DFT (PBEsol) predicts that NaLiTe (space group F-43m) (remark: without LO-TO splitting) has a top optical phonon of 222 cm-1.
DFT (r2SCAN) predicts that CsAg2RhF6 (space group R-3) (uniaxial strain ε = +1.6% along [11-20]) (remark: without LO-TO splitting) has a top optical phonon of 515 cm-1.
PET-OMat-S (machine-learned potential) predicts that TlGeSbCl6 (space group P312) (remark: without LO-TO splitting) has a top optical phonon of 237 cm-1.
hybrid DFT (HSE06) predicts that ordered In0.75Ga0.25P0.75As0.25 (space group Cm) (+1.2% (001) biaxial strain) (remark: without LO-TO splitting) has a top optical phonon of 344 cm-1.
rVV10 predicts that CdSnS2 (space group Amm2) (remark: without LO-TO splitting) has a top optical phonon of 193 cm-1.
hybrid DFT (HSE06) gives Ti2MoGa (space group P4/mmm) (remark: without LO-TO splitting) a top optical phonon of 312 cm-1.
DFT (LDA) gives ordered Cd0.75Hg0.25S0.5Te0.5 (space group P3m1) (remark: without LO-TO splitting) a top optical phonon of 282 cm-1.
hybrid DFT (HSE06) gives ScPd2Al3 (space group P6/mmm) (remark: without LO-TO splitting) a top optical phonon of 491 cm-1.